Ca-Si co-doped wurtzite GaN with 8.33% Ca and 8.33% Si on the cation sites, (0001) layer biaxially strained by 0%, one Ga₄₀Ca₄Si₄N₄₈ quasirandom cell, no configurational averaging
functional: r2SCAN
remark: the same calculation in r2SCAN+rVV10 missed its lab check
high-frequency dielectric constant perpendicular to the c axis: 5.37
high-frequency dielectric constant parallel to the c axis: 5.52

Sn-substituted wurtzite ZnO (cation-site fraction 2.08%) with compensating cation vacancies (cation-site fraction 2.08%), no applied stress, one SQS realization with cell contents Zn₄₆SnO₄₈
functional: r2SCAN
remark: the same calculation in r2SCAN+rVV10 missed its lab check
high-frequency dielectric constant perpendicular to the c axis: 4.37
high-frequency dielectric constant parallel to the c axis: 4.41

Be-Ge co-doped wurtzite GaN with 4.17% Be and 4.17% Ge on the cation sites, no applied stress, one SQS realization with cell contents Ga₄₄Be₂Ge₂N₄₈
functional: r²SCAN+rVV10
remark: this method missed its lab check
high-frequency dielectric constant perpendicular to the c axis: 5.36
high-frequency dielectric constant parallel to the c axis: 5.52